Task: estimate the r2SCAN meta-GGA result for FeZr3Ge3 (space group C2/m, no. 12).
Answer: average Bader volume of Zr 15.6 Å^3, average Bader volume of Fe 13.9 Å^3 and average Bader volume of Ge 21.2 Å^3

Q: What does r2SCAN meta-GGA give for Al2InMgSr (space group Imm2, no. 44)?
A: The average Bader volume of Sr is 20.9 Å^3, the average Bader volume of Mg is 8.0 Å^3, the average Bader volume of In is 40.2 Å^3 and the average Bader volume of Al is 27.6 Å^3.

Task: estimate the r2SCAN meta-GGA result for Zn3La7 (space group C2/m, no. 12).
Answer: average Bader volume of La 30.1 Å^3 and average Bader volume of Zn 31.1 Å^3

Task: estimate the r2SCAN+rVV10 result for nickel gallium sulfide (space group P-3m1, no. 164).
Answer: average Bader volume of Ni 10.4 Å^3, average Bader volume of Ga 12.5 Å^3 and average Bader volume of S 25.1 Å^3

Task: estimate the r2SCAN meta-GGA result for CrNiIr2 (space group Pmmm).
Answer: average Bader volume of Cr 9.0 Å^3, average Bader volume of Ni 9.9 Å^3 and average Bader volume of Ir 16.4 Å^3

Task: estimate the r2SCAN+U result for W2CoLa2Sr2O12 (space group R-3m, no. 166).
Answer: average Bader volume of Sr 16.3 Å^3, average Bader volume of La 17.6 Å^3, average Bader volume of Co 8.1 Å^3, average Bader volume of W 8.4 Å^3 and average Bader volume of O 12.4 Å^3

Task: estimate the r2SCAN meta-GGA result for MgTiCu4 (space group P4/mmm).
Answer: average Bader volume of Mg 5.7 Å^3, average Bader volume of Ti 10.3 Å^3 and average Bader volume of Cu 16.3 Å^3

Q: What does r2SCAN meta-GGA give for La4InSnN (space group Cmcm)?
A: The average Bader volume of La is 25.8 Å^3, the average Bader volume of In is 47.3 Å^3, the average Bader volume of Sn is 48.0 Å^3 and the average Bader volume of N is 15.9 Å^3.

Q: What does r2SCAN meta-GGA give for La9Ga4 (space group I4/m)?
A: The average Bader volume of La is 29.7 Å^3 and the average Bader volume of Ga is 33.3 Å^3.

Task: estimate the r2SCAN+rVV10 result for AmZnCsTe3 (space group Cmcm, no. 63).
Answer: average Bader volume of Cs 39.3 Å^3, average Bader volume of Zn 16.7 Å^3, average Bader volume of Am 22.6 Å^3 and average Bader volume of Te 47.0 Å^3

Q: What does r2SCAN meta-GGA give for Sn6Mg5Y (space group C2/m, no. 12)?
A: The average Bader volume of Y is 18.1 Å^3, the average Bader volume of Mg is 8.0 Å^3 and the average Bader volume of Sn is 39.8 Å^3.

Q: What does r2SCAN meta-GGA give for RhInLa2O6 (space group P2_1/c, no. 14)?
A: The average Bader volume of La is 17.8 Å^3, the average Bader volume of In is 11.0 Å^3, the average Bader volume of Rh is 11.8 Å^3 and the average Bader volume of O is 12.4 Å^3.